Within transition-state theory on rev-vdW-DF2//r²SCAN+rVV10, benzotriazole adsorbed on amorphous SiO$_{2}$ with 4.1×10¹⁴ OH/cm² (1.45 nm² cell) (remark: not checked against measurements; one patch of a glass that a learned potential made; the slab has a lower form) is found to have an E$_{a}$(molecular desorption, 250 °C) in the Arrhenius rate law of 1.28 eV, a log10(k$_{des}$/s⁻¹) for molecular desorption at 150 °C of 3.4, a log10(k$_{des}$/s⁻¹) for molecular desorption at 250 °C of 6.4, a log10(k$_{des}$/s⁻¹) for molecular desorption at 350 °C of 8.3 and a log10(k$_{des}$/s⁻¹) for molecular desorption at 450 °C of 9.7. Within HSE06 (relaxed in HSE06), an interstitial H2 molecule in amorphous Ga-Zn oxide (Ga:Zn = 5:1) (Fermi level at the conduction band minimum, against H2 gas) (remark: a learned potential made the glass; not checked against measurements) is found to have a std. dev. of E$_{form}$ among sites neighboring voids where H$_{2}$ does not dissociate (charge 0) of 0.13 eV. Within r²SCAN+rVV10, an unsupported 10-cation-layer slab model of the rutile (P42/mnm) GeO$_{2}$ (001) surface (bare) (remark: not checked against measurements) is found to have an effective coordination number in cation layer 1 from the surface, averaged over both faces of 4.0, an effective coordination number in cation layer 2 from the surface, averaged over both faces of 5.8, an effective coordination number in cation layer 3 from the surface, averaged over both faces of 5.9, an effective coordination number in cation layer 4 from the surface, averaged over both faces of 6.0 and an effective coordination number in cation layer 5 from the surface, averaged over both faces of 6.0. Within r²SCAN with half a core hole, an O atom (neighbours Zn at 1.97 Å (which has 4 O), Zn at 2.03 Å (4 O), In at 2.11 Å (6 O), In at 2.19 Å (6 O)) in amorphous InGaZnO$_{4}$ (defect-free, quenched sample 1, 1 eV broadening, energy scale calibrated to ZnO's measured peak) (remark: not checked against measurements; a learned potential made the glass) is found to have a peak absorption cross section at the oxygen K edge (1st peak out of 3) of 1.24 Mb, a X-ray absorption cross-section σ at the 2nd of 3 O K-edge peaks of 1.00 Mb and a σ$_{peak}$ (O K-edge XAS, peak 3 of 3) of 0.74 Mb. an isolated pair of neutral Ni and Y atoms (lowest electronic state found, relative to the separate atoms) was studied in scalar-relativistic Hartree-Fock (remark: not checked against measurements), where its E$_{int}$ at R = 2 Å equals 3.411 eV. Within ωB97X-D3(BJ), gaseous TaCl3Br (name: bromotrichlorotantalum) is found to have a Ta–Cl distance (center to ligand) of 2.274 Å, a distance between the tantalum and bromine atoms of 2.418 Å, a θ$_{min}$(Br–Ta–Cl) of 104 °, a widest angle at tantalum between Ta–Br and Ta–Cl bonds of 120 °, a smallest angle between two Ta–Cl bonds at the same Ta atom of 104 ° and a maximum Cl-Ta-Cl angle of 122 °. The etch step (*Si)2SiF2 + HCl(g) → (*Si)SiClF2 + *SiH (HCl breaking the Si-Si back bond; once the site has reacted with 1 F2) on F-terminated Si(100)-(2×1) (one F per dimer atom) (1.18 nm² cell) was studied in r²SCAN+rVV10, where its interatomic distance between the newly bonded Si and Cl atoms in the product equals 2.00 Å and its interatomic distance between the newly bonded Si and H atoms in the product equals 1.49 Å. Within harmonic transition-state theory on r²SCAN+rVV10//rev-vdW-DF2, the dissociation step H$_{2}$(a) → 2 H(a) over Ru(10-15) with an adlayer of 5.9 C$_{2}$H$_{5}$ per nm² (1.35 nm² cell) (remark: the same calculation in rev-vdW-DF2 missed its lab check on clean surfaces' barriers; the barrier may be too high, as the path starts above the reactants' lowest state; counts from the reactant's rearranged layer; the top may be too high, as its layer is in a higher form than the reactant's; the search may have missed a lower arrangement of the layer) is found to have a log10 γ (reaction probability per gas-phase collision with the surface, no blocking by the layer, 300 °C) of -3.2. Within rev-vdW-DF2, CH$_{3}$N(CH$_{3}$)CHC(CH$_{2}$)O* + O* → CH$_{3}$N(CH$_{2}$)CHC(CH$_{2}$)O* + OH* on Cu(111) (remark: this method missed its lab check) is found to have a ΔE‡ from the separately adsorbed reactants of 0.53 eV. A substitutional chlorine atom in diamond (carbon) was studied in DFT (r2SCAN), where its Q$_{Bader}$(Cl), q = +2 equals 0.03 e, its Q$_{Bader}$(Cl), q = +1 equals 0.05 e, its Q$_{Bader}$(Cl), q = 0 equals 0.03 e, its Q$_{Bader}$(Cl), q = -1 equals -0.03 e and its Q$_{Bader}$(Cl), q = -2 equals -0.07 e. In_3 cluster on the clean Ti-terminated TiN(111) surface (lowest form found, unreacted with the surface) was studied in RPBE (remark: the same calculation in r2SCAN+rVV10 missed its lab check; the program warned about an electronic state; the slab's magnetism may be an artefact), where its binding energy per atom relative to isolated adatoms (positive = bound) equals 0.15 eV and its binding energy of one atom to the rest of the adsorbed cluster, relative to an isolated adatom (positive if bound) equals 0.28 eV. Within RPA+rSE@PBEsol//r²SCAN+rVV10, MoO$_{2}$Cl$_{2}$ on an a-HfO$_{2}$ surface with an OH density of 6.7 nm⁻² (coverage 0.84 per nm², intact) (remark: not checked against measurements; one small patch, and a learned potential made the glass) is found to have an E$_{ads}$ (negative for stable adsorption) of -2.16 eV. Within r²SCAN+rVV10//rev-vdW-DF2, CH$_{3}$C(CH)N* + O* → CH$_{2}$C(CH)N* + OH* on Mo(111) (remark: the same calculation in rev-vdW-DF2 missed its lab check) is found to have a ΔE‡ from the separately adsorbed reactants of 1.14 eV. Within r²SCAN with semicore states, an O atom (bonded to 2 Ga and 1 Zn at 1.81 to 2.02 Å) in amorphous indium gallium zinc oxide with an atomic ratio of In:Ga:Zn = 1:1:2 (defect-free, quenched sample 2) (remark: such values missed their lab check; a learned potential made the glass) is found to have a nuclear quadrupole coupling constant C_Q of ¹⁷O of 5.19 MHz. An O atom (bonded to 1 Ga and 2 Zn; to 1 Ga and 3 Zn without the defect; 1.49 Å from the defect) at interstitial H (charge +1; as a hydroxyl; nearest metals Ga at 2.3 Å, Ga at 2.3 Å, Zn at 2.4 Å, Zn at 2.5 Å and In at 2.6 Å) in amorphous indium gallium zinc oxide with an atomic ratio of In:Ga:Zn = 2:2:1 was studied in DFT (r2SCAN) (remark: not checked against measurements; a learned potential made the glass; includes a lasting rearrangement of the glass; without the cell's charged background, about 0.2 eV higher per unit of positive charge; with the core hole its sign may differ), where its O 1s binding energy shift in the initial-state approximation, relative to the O mean in the pristine film equals -0.05 eV and its defect-induced initial-state shift in the O 1s binding energy of the same atom equals -0.03 eV. Pt-substituted RhAl(110) (one Al replaced in the terminating Al/Rh plane) was studied in rev-vdW-DF2, where its h_Pt above the clean-surface top atomic plane equals 0.07 Å, its shift of Pt from its lattice site equals 0.07 Å, its nearest-neighbor Pt–Rh distance equals 2.68 Å, its nearest-neighbor Pt–Al distance equals 2.82 Å, its Pt Bader charge equals -0.66 e and its largest shift in a host atom's position equals 0.17 Å. Ge on Y's site in YAl3N4 [Cm] (an ordered alloy) was studied in r²SCAN with HSE06 band edges (remark: this method missed its lab check), where its most positive thermodynamically stable charge state equals 1 e and its minimum stable charge state equals 0.00 e. The reaction C5H7O2* + H2O → Hacac + OH* at a full inhibitor layer of acetylacetone (enol) (bound by Hacac → C5H7O2* + ½ H2; 2.7 per nm²) on bare W(110) (1.48 nm² cell, gas at 10 Pa) was studied in transition-state theory on optB88-vdW//r²SCAN+rVV10 (remark: r2SCAN+rVV10 missed its lab check on layers' densities and losses), where its Arrhenius activation energy E$_{a}$ with the adsorbed state as initial state, T = 250 °C equals 0.44 eV, its lg(k/s⁻¹) for the reaction starting from the adsorbed state, 250 °C equals 8.6, its log10 of the reverse rate constant in s⁻¹ at 250 °C equals 12.1, its E$_{A}$ (Arrhenius) for volatile product desorption at 250 °C equals 1.94 eV, its log10 of the rate coefficient for desorption of the gaseous product in s⁻¹ at 250 °C equals 2.0 and its base-10 logarithm of the reactive sticking coefficient, 250 °C equals -16.6. Within transition-state theory on r²SCAN-D4//PBE0-D3(BJ), the gas-phase reaction Ti(NEtMe)4 + NH3 → Ti(NH2)(NEtMe)3 + HNEtMe (remark: not checked against measurements; the barrier from the reactants' complex may be much higher) is found to have a log10 of the pseudo-first-order rate coefficient (s⁻¹) at 200 °C under 100 Pa of the co-reactant of -4.1, a log10 of the pseudo-first-order rate coefficient (s⁻¹) at 300 °C under 100 Pa of the co-reactant of -3.2 and a log10 of the pseudo-first-order rate coefficient (s⁻¹) at 400 °C under 100 Pa of the co-reactant of -2.4. the rock-salt TiN(001) / hcp Ru(0001) junction (listed from the bottom up, matched at 11:16 surface cells, strained by up to 1.5%, each crystal's close-packed rows turned from the last one's by 4°) was studied in DFT (r2SCAN) (remark: an idealized interface; a lower structure may exist), where its net Q$_{Bader}$/A of the bottom TiN equals 1.2 e/nm² and its net sheet charge density of the upper Ru (Bader partitioning) equals -1.2 e/nm². polar o-HfO$_{2}$ co-doped on the cation sublattice with La (6.25%) and Nb (6.25%) (stress-free, one quasi-random Hf28La2Nb2O64 cell, uniform polarization reversal with oxygen crossing the cation planes, through Pbcm) was studied in r²SCAN+rVV10 (remark: this method missed its lab check; real films switch at far lower fields), where its forward-switching intrinsic E$_{c}$, from the steepest gradient of the energy–polarization path equals 17.2 MV/cm and its intrinsic E$_{c}$ from the steepest slope of the path (backward) equals 16.2 MV/cm. thermal ALD of RuSi on Ru/Si-terminated CsCl-type RuSi(110) from Ru(dmbd)(CO)3, then SiH2Cl2 (doses: 10 Pa for 2 s then 100 Pa for 10 s, with 5 s purges, dmbd: 2,3-dimethylbutadiene) was studied in a mean-field microkinetic model on rev-vdW-DF2 (worse than guessing on published processes) (remark: this model missed its lab check; growth from the precursor alone may be false; the model has no sink for the precursor's carbon, so any that stays limits growth; some by-products' volatility is assumed; self-limited growth, off the film's composition, with solid C favoured), where its net Ru GPC at 400 °C equals 1.8 atoms/nm² and its net Si GPC at 400 °C equals 2.7 atoms/nm². Within HSE06 on r²SCAN+rVV10 geometries, a 180° ferroelectric domain wall lying in the (31-40) plane of wurtzite BN (an IDB* with a kink every 3½ cells, whose step moves those kinks, at +4% biaxial strain across the polar axis) (remark: not checked against measurements; small changes of the gap are unreliable) is found to have a calculated bandgap energy (of a single domain, on the supercell's k-mesh) of 6.80 eV, a calculated bandgap energy (with the walls, on the supercell's k-mesh) of 6.73 eV, a valence band edge relative to the single-domain value of 0.00 eV and a CBM shift with respect to the single domain of -0.08 eV. gas-phase fragmentation of the FeH$_{2}$⁻ anion to FeH⁻ and atomic hydrogen was studied in ωB97M-V//ωB97X-D3(BJ) (remark: not checked against measurements), where its E$_{diss}$ at 0 K equals 3.11 eV.